Simulation summary

[r2SCAN+rVV10 on rescaled r2SCAN geometries] TiSi2 (Fddd, #70), S at a vacancy trap on the Ti sublattice, 4 Ti and 6 Si around S, with one Si hop giving V_Si + Si_Ti (remark: not checked against measurements): vacancy trapping energy of interstitial sulfur neglecting zero-point energy (positive when trapping is favorable) = 2.30 eV, S–vacancy binding energy (relative to interstitial S, positive for attraction, with r2SCAN ZPE correction) = 2.31 eV